First-principles data

compound  case  functional  remark  result
threefold-coordinated N with a dangling bond (bonded to two Ga and one Al) near Si$_{3}$N$_{4}$/Al$_{0.25}$Ga$_{0.75}$N interfaces on polar Al$_{0.25}$Ga$_{0.75}$N faces  0.8 Å into the Al0.25Ga0.75N from interface 2, the N face, (000-1), of Al0.25Ga0.75N against Si3N4, total charge +1, reaction: N-H + H on an anion → bare N + H2  r2SCAN + transition-state theory with a kT/h prefactor  one path at one site in one model; an end point may not be fully relaxed; the path dips below its start; more than one step, with one saddle converged; a lower spin state wasn't relaxed; not checked against measurements  log10 of the zero-point-corrected forward rate per second (at 125 °C) -51.7; log10 of the zero-point-corrected forward rate per second (at 400 °C) -25.1
a regular Hf-O bond near the interface of amorphous HfO2 on amorphous InGa3Zn2O8  1.7 Å into the amorphous HfO2 from interface 1, total charge 0, reaction: Hf-O + H2 → Hf-H + H-O  HSE06 + transition-state theory with a kT/h prefactor  one path at one site in one model; not checked against measurements  log10 of the zero-point-corrected forward rate per second (at 125 °C) -3.4; log10 of the zero-point-corrected forward rate per second (at 400 °C) 3.5; log10 of the zero-point-corrected reverse rate per second (at 125 °C) 5.7; log10 of the zero-point-corrected reverse rate per second (at 400 °C) 8.9
a Si dangling bond (backed by three Si) near the interface of HfO2/SiO2 on Si(001)  0.6 Å into the Si from interface 4, the lower (001) face of Si against SiO2, total charge 0, reaction: Si-H → H in one of that atom's back bonds  HSE06 + transition-state theory with a kT/h prefactor  one path at one site in one model; this method missed its lab check  log10 of the zero-point-corrected forward rate per second (at 125 °C) -5.5; log10 of the zero-point-corrected forward rate per second (at 400 °C) 2.3; log10 of the zero-point-corrected reverse rate per second (at 125 °C) 10.6; log10 of the zero-point-corrected reverse rate per second (at 400 °C) 11.8
interface model 2 of SiO$_{2}$ on Si(001)  Si dangling bond (backed by three Si, a model of the Pb1 centre) near the interface, 1.1 Å into the Si from interface 2, total charge 0, reaction: Si• + H2 → Si-H + H  r2SCAN+rVV10 + transition-state theory with a kT/h prefactor  one path at one site in one model; the released atom ends up bonded, not free; the same calculation in HSE06 missed its lab check  log10 of the zero-point-corrected forward rate per second (at 125 °C) 1.8; log10 of the zero-point-corrected forward rate per second (at 400 °C) 6.6; log10 of the zero-point-corrected reverse rate per second (at 125 °C) 6.9; log10 of the zero-point-corrected reverse rate per second (at 400 °C) 9.6
host O atom near the interface of a-Al$_{2}$O$_{3}$ on a-InGaZn$_{4}$O$_{7}$  3.8 Å into the amorphous InGaZn4O7 from interface 2, total charge +1, reaction: among the atoms of O-H, a step that breaks Zn-O, Zn-O and O-H and forms Zn-O and O-H  r2SCAN + transition-state theory with a kT/h prefactor  one path at one site in one model; a more direct path may be much lower; not checked against measurements  log10 of the zero-point-corrected forward rate per second (at 125 °C) 0.3; log10 of the zero-point-corrected forward rate per second (at 400 °C) 5.7; log10 of the zero-point-corrected reverse rate per second (at 125 °C) 6.1; log10 of the zero-point-corrected reverse rate per second (at 400 °C) 9.1
threefold-coordinated Si atom bonded to two N and one O, close to the Si$_{4}$O$_{5}$N$_{2}$/Si(001) interface  1.9 Å into the amorphous Si4O5N2 from interface 1, total charge 0, reaction: Si-H + H2O → Si-OH + H2  r2SCAN+rVV10 + transition-state theory with a kT/h prefactor  one path at one site in one model; not checked against measurements  log10 of the zero-point-corrected forward rate per second (at 125 °C) -8.1; log10 of the zero-point-corrected forward rate per second (at 400 °C) 0.7; log10 of the zero-point-corrected reverse rate per second (at 125 °C) -18.8; log10 of the zero-point-corrected reverse rate per second (at 400 °C) -5.6
normally bonded Si-Si pair near the interface between SiO$_{2}$ and the (001) face of Si$_{0.5}$Ge$_{0.5}$ constrained to the Si in-plane lattice parameter  1.6 Å into the Si0.5Ge0.5 from interface 1, total charge 0, reaction: Si-Si + HF → Si-F + H-Si  HSE06 + transition-state theory with a kT/h prefactor  one path at one site in one model; not checked against measurements  log10 of the zero-point-corrected forward rate per second (at 125 °C) -11.4; log10 of the zero-point-corrected forward rate per second (at 400 °C) -1.2
an O vacancy near the interface of amorphous Al2O3 on amorphous InGa3Zn2O8  1.1 Å into the amorphous InGa3Zn2O8 from interface 1, total charge 0, reaction: the O vacancy + H2 → 2 H on its cations  HISS + transition-state theory with a kT/h prefactor  one path at one site in one model; not checked against measurements  log10 of the zero-point-corrected forward rate per second (at 125 °C) 4.4; log10 of the zero-point-corrected forward rate per second (at 400 °C) 8.1; log10 of the zero-point-corrected reverse rate per second (at 125 °C) -11.3; log10 of the zero-point-corrected reverse rate per second (at 400 °C) -1.2